When an O atom (neighbours Ga at 1.78 Å (which has 3 O), Ga at 1.90 Å (4 O), In at 2.26 Å (5 O); 2.83 Å from the defect) at an O vacancy (charge +2; the missing O was bonded to 1 In, 1 Ga and 2 Zn; nearest metals In at 2.2 Å, Ga at 2.4 Å, Zn at 2.4 Å, Zn at 2.5 Å and In at 3.6 Å) in amorphous InGaZnO4 (cooled at 270 K/ps) (1 eV broadening, energy scale calibrated to ZnO's measured peak) is calculated with r2SCAN with a full core hole (remark: not checked against measurements; a learned potential made the glass), the peak cross-section of the O K-edge absorption (1st of 4 peaks) is 0.40 Mb, the peak cross-section of the O K-edge absorption (2nd of 4 peaks) is 0.91 Mb, the peak cross-section of the O K-edge absorption (3rd of 4 peaks) is 1.00 Mb and the peak cross-section of the O K-edge absorption (4th of 4 peaks) is 0.45 Mb.

We ran r2SCAN-D4//PBE0-D3(BJ) on the gas-phase reaction AlEt3(py) → AlEt3 + pyridine (py: pyridine) (remark: this method missed its lab check) and found that its bond dissociation enthalpy at 298 K is 116.3 kJ/mol.

We ran r2SCAN + dilute-defect thermodynamics on a Mo vacancy (V_{Mo}) in MoSi2 (I4/mmm, no. 139) (remark: not checked against measurements) and found that its effective formation energy at low temperature (stoichiometric crystal) is 2.46 eV.

When benzotriazole adsorbed on amorphous SiO2 with 4.1 Si-CH3 per nm² (molecular adsorption, coverage 0.69 nm⁻²) is calculated with RPBE-D3//r2SCAN+rVV10 (remark: not checked against measurements; one small patch, and a learned potential made the glass), the adsorption energy (negative if bound) is -0.74 eV.

When Cl at an interstitial site (Cl_{i}) in rhombohedral AlF3 is calculated with HSE06 hybrid DFT (remark: the guest may have taken a host atom's site), the distance from the Cl atom to its nearest neighbour, F (charge +3) is 1.58 Å and the distance from the Cl atom to its nearest neighbour, Al (charge -1) is 2.16 Å.

When the reaction Ti(N(CH3)2)2(Cp)* → Ti(N(CH3)2)(Cp)* + N(CH3)2* on Si-terminated TiSi(210) (axes b < c < a) is calculated with RPBE//rev-vdW-DF2 (remark: this method puts whole depositions too far uphill), the reaction energy (each species adsorbed separately) is -0.37 eV.

We ran optB88-vdW//r2SCAN+rVV10 on the reaction Si-H* + HfI4 → Si-I* + HfHI3 on Si(100)-(2×1):H with one H per dimer atom (1.18 nm² surface unit cell) (remark: r2SCAN+rVV10 missed its lab check on barriers) and found that its activation barrier (from the adsorbed state) is 1.03 eV and its transition-state energy (relative to the separated reactants) is 0.39 eV.

When the reaction CoH(PF3)4(g) + AlI3(g) → CoAl(s) + 4 PF3(g) + 1/2 H2(g) + 3/2 I2(g) is calculated with ωB97M-V with measured sublimation enthalpies and rev-vdW-DF2's formation energy of the solid (remark: this method missed its lab check), the reaction enthalpy at 298 K is 2.67 eV.